Computed values

## ordered Sn0.5Ge0.5 (space group #186)
PBEsol results
G_VRH: 29.43 GPa
polycrystalline Young's modulus (Hill): 74.49 GPa
ΔE (vs. Pmma phase): -15.58 meV atom⁻¹
ν_VRH: 0.265
empirically predicted hardness HV: 4.444 GPa
polycrystalline longitudinal elastic wave velocity vl: 4.086 km/s

## ordered In0.125Al0.875P (space group #160)
PET-MAD-S 1.6 (machine-learned potential) results
G_VRH: 44.31 GPa
polycrystalline Young's modulus (Hill): 111.7 GPa
elastic stiffness constant C11: 144.9 GPa
elastic stiffness constant C12: 48.41 GPa
elastic stiffness constant C13: 38.56 GPa
elastic stiffness constant C33: 158.5 GPa

## antifluorite Ir2P
MACE-MPA-0 (machine-learned potential) results
G_VRH: 118.2 GPa
polycrystalline Young's modulus (Hill): 311.4 GPa
elastic stiffness constant C11: 553.4 GPa
elastic stiffness constant C12: 149.1 GPa
elastic stiffness constant C44: 81.25 GPa
ν_VRH: 0.317

## Li2AgHF2 (space group #164)
PET-MAD-S 1.6 (machine-learned potential) results
G_VRH: 20.31 GPa
polycrystalline Young's modulus (Hill): 54.48 GPa
elastic stiffness constant C11: 102.7 GPa
elastic stiffness constant C12: 32.54 GPa
elastic stiffness constant C13: 25.34 GPa
elastic stiffness constant C33: 146.5 GPa

## KRbBi2F8 (space group P2/m)
SevenNet-0+D3(BJ) (machine-learned potential) results
G_VRH: 22.34 GPa
polycrystalline Young's modulus (Hill): 57.68 GPa

## HgZn3Se4 (space group P3m1)
Stillinger-Weber (force field) results
G_VRH: 25.21 GPa
polycrystalline Young's modulus (Hill): 66.56 GPa
elastic stiffness constant C11: 104.3 GPa
elastic stiffness constant C12: 47.43 GPa
elastic stiffness constant C13: 40.06 GPa
elastic stiffness constant C33: 92.69 GPa

## Ca2FeH6 (space group #225)
PBEsol results
G_VRH: 46.89 GPa
polycrystalline Young's modulus (Hill): 112.8 GPa
elastic stiffness constant C11: 138.4 GPa
elastic stiffness constant C12: 25.57 GPa
elastic stiffness constant C44: 41.44 GPa

## ScBiO4 (space group I-4)
SevenNet-l3i5+D3(BJ) (machine-learned potential) results
G_VRH: 6.10 GPa
polycrystalline Young's modulus (Hill): 15.19 GPa
elastic stiffness constant C11: 19.94 GPa
elastic stiffness constant C12: 1.51 GPa
elastic stiffness constant C13: 7.49 GPa
elastic stiffness constant C33: 17.16 GPa